Within PBE0-D3(BJ)/SMD//B3LYP-D4, the breaking of the germanium–silicon bond of Ge(SiH₃)(OH)₂-SiH₃, a cluster mimicking SiGe, by the F⁻ anion with the NH₄⁺ cation in water (3 further explicit waters, etchant at 1 mol/L, its parts already together, associative path) (remark: this method missed its lab check) is found to have a Gibbs energy of the reactant complex relative to the separated reactants (25 °C) of 10.0 kJ/mol, a Gibbs energy of the first transition state relative to the separated reactants (Ge-F forms, 25 °C) of 32.9 kJ/mol, a Gibbs energy of the first intermediate relative to the separated reactants (adduct, 25 °C) of 29.2 kJ/mol, a Gibbs energy of the second transition state relative to the separated reactants (Ge-Si breaks, 25 °C) of 125.3 kJ/mol, a Gibbs energy of the second intermediate relative to the separated reactants (with the bond broken and a new group on the center, 25 °C) of 117.8 kJ/mol and a Gibbs energy of the third transition state relative to the separated reactants (2 H transfers, 25 °C) of 130.4 kJ/mol.
SiH₄ adsorbed at the (011) face of IrSi with Si termination (axis convention b < a < c) was studied in rev-vdW-DF2 (remark: this method missed its lab check; some starts fell apart, so it may be short-lived), where its adsorption energy (negative if bound) equals -0.24 eV.
An H atom (of a hydroxyl; nearest O at 0.972 and 2.28 Å; its O has Zn at 2.06 Å (which has 4 O), In at 2.28 Å (6 O), In at 2.29 Å (6 O)) at interstitial H (charge +1; as a hydroxyl; nearest metals Zn at 2.5 Å, In at 2.6 Å, In at 2.6 Å, Zn at 2.6 Å and Zn at 2.9 Å) in a-InZnO (In:Zn = 1:1) was studied in HSE06 on r2SCAN geometries (remark: such values missed their lab check, which had only other elements; a learned potential made the glass; includes a lasting rearrangement of the glass), where its quadrupole coupling C_Q of ²H equals 0.280 MHz and its field-gradient asymmetry η equals 0.03.
Within PBEsol ΔSCF on r2SCAN+rVV10 geometries, an N atom (bonded to 2 H, and to Al and Ni of the surface) of intact adsorbed NH2 on clean NiAl(110) surface (coverage 1.08 per nm²) (remark: not checked against measurements) is found to have a core-level N 1s binding-energy shift (relative to N bonded to 3 H in gaseous NH3, after adding the adsorbate-free surface's work function) of -2.59 eV.